DFT results

At the N12 level, ScCsSe2 (space group R3m, #160) shows a mean electron effective mass of 0.66 m_e.